Computed values

| compound | system | theory | remark | result |
|---|---|---|---|---|
| α-cristobalite SiO2(101) with single silanols (one OH per surface Si) at 4.9 per nm² | reaction O-Hf(MeCp)2(OMe)* + H2S → O-Hf(MeCp)2(SH)* + MeOH (co-reactant's ligand exchange; following O-H* + Hf(MeCp)2Me(OMe) → O-Hf(MeCp)2(OMe)* + CH4; the grafted Hf is bonded to one O of the surface), lateral cell area of 1.63 nm² | transition-state theory on RPBE//r2SCAN+rVV10 | r2SCAN+rVV10 missed its lab check on barriers; a higher saddle may lie on the way | log10 of the rate of crossing the barrier in s⁻¹ (from the gas at 1 Torr, per free site, 100 °C) -14.0; log10 of the rate of crossing the barrier in s⁻¹ (from the gas at 1 Torr, per free site, 200 °C) -10.5; log10 of the rate of crossing the barrier in s⁻¹ (from the gas at 1 Torr, per free site, 300 °C) -8.3; log10 of the rate of crossing the barrier in s⁻¹ (from the gas at 1 Torr, per free site, 400 °C) -6.7 |
| bare (0001) surface of β-Si3N4 | etch step CF3I(g) → CF2 (on 1 N) + F (on 1 Si) + I (on 1 Si) (CF3I breaking its C-I bond), 1.50 nm² slab model | transition-state theory on RPBE//r2SCAN+rVV10 | not checked against measurements; the surface is metastable, as it has a lower form | log10 of the rate of crossing the barrier in s⁻¹ (from the gas at 1 Torr, per free site, 250 °C) -9.8; log10 of the rate of crossing the barrier in s⁻¹ (from the gas at 1 Torr, per free site, 600 °C) -5.1; log10 of the rate constant of crossing the barrier in s⁻¹ (from the adsorbed state, 25 °C) -12.5; log10 of the rate constant of crossing the barrier in s⁻¹ (from the adsorbed state, 250 °C) -1.5; log10 of the rate constant of crossing the barrier in s⁻¹ (from the adsorbed state, 600 °C) 4.3 |
| otherwise H-covered Si(110) | reaction BCl3(g) → BCl2* + Cl* (dissociative adsorption) at two bonded surface atoms (bare Si and bare Si), 1.25 nm² cell | transition-state theory on r2SCAN+rVV10 | this method missed its lab check on barriers; a barrierless path may exist | log10 of the rate of crossing the barrier in s⁻¹ (from the gas at 1 Torr, per free site, 400 °C) 3.7; log10 of the rate of crossing the barrier in s⁻¹ (from the gas at 1 Torr, per free site, 600 °C) 3.4; log10 of the rate of crossing the barrier in s⁻¹ (from the gas at 1 Torr, per free site, 800 °C) 3.2; log10 of the rate of crossing the barrier in s⁻¹ (from the gas at 1 Torr, per free site, 1000 °C) 3.1; log10 of the rate constant of crossing the barrier in s⁻¹ (from the adsorbed state, 400 °C) 11.8; log10 of the rate constant of crossing the barrier in s⁻¹ (from the adsorbed state, 600 °C) 11.9 |
| Si0.5Ge0.5(100)-(2×1), with one H on each dimer atom | reaction Si-H* + TiCl4 → Si-TiCl3* + HCl (ligand exchange on a hydrogen-ended surface), 1.22 nm² cell | transition-state theory on r2SCAN+rVV10 | not checked against measurements; one random arrangement of the alloy | log10 of the rate of crossing the barrier in s⁻¹ (from the gas at 1 Torr, per free site, 100 °C) -13.6; log10 of the rate of crossing the barrier in s⁻¹ (from the gas at 1 Torr, per free site, 200 °C) -10.3; log10 of the rate of crossing the barrier in s⁻¹ (from the gas at 1 Torr, per free site, 300 °C) -8.1; log10 of the rate of crossing the barrier in s⁻¹ (from the gas at 1 Torr, per free site, 400 °C) -6.5; log10 of the rate constant of crossing the barrier in s⁻¹ (from the adsorbed state, 100 °C) -7.0; log10 of the rate constant of crossing the barrier in s⁻¹ (from the adsorbed state, 200 °C) -2.8 |
| clean Si(001)-(2×1) with one top-layer C neighbour that is not bonded to the reaction site, at the nearest like site | reaction GeH4(g) → GeH3* + H* (dissociative adsorption) at the two atoms of one dimer (bare Si and bare Si), lateral cell area of 2.36 nm² | transition-state theory on RPBE//r2SCAN+rVV10 | r2SCAN+rVV10 missed its lab check on barriers | log10 of the rate of crossing the barrier in s⁻¹ (from the gas at 1 Torr, per free site, 400 °C) 0.5; log10 of the rate of crossing the barrier in s⁻¹ (from the gas at 1 Torr, per free site, 600 °C) 1.1; log10 of the rate of crossing the barrier in s⁻¹ (from the gas at 1 Torr, per free site, 800 °C) 1.5; log10 of the rate of crossing the barrier in s⁻¹ (from the gas at 1 Torr, per free site, 1000 °C) 1.8 |
| otherwise H-covered Ge(110) | reaction AsH3(g) → AsH2* + H* (dissociative adsorption) at two bonded surface atoms (bare Ge and bare Ge), 1.36 nm² cell | transition-state theory on HSE06-D3(BJ)//r2SCAN+rVV10 with a CCSD(T) cluster correction | r2SCAN+rVV10 missed its lab check on barriers | log10 of the rate of crossing the barrier in s⁻¹ (from the gas at 1 Torr, per free site, 300 °C) 1.2; log10 of the rate of crossing the barrier in s⁻¹ (from the gas at 1 Torr, per free site, 400 °C) 1.4; log10 of the rate of crossing the barrier in s⁻¹ (from the gas at 1 Torr, per free site, 500 °C) 1.5; log10 of the rate constant of crossing the barrier in s⁻¹ (from the adsorbed state, 300 °C) 5.8; log10 of the rate constant of crossing the barrier in s⁻¹ (from the adsorbed state, 400 °C) 6.9; log10 of the rate constant of crossing the barrier in s⁻¹ (from the adsorbed state, 500 °C) 7.6 |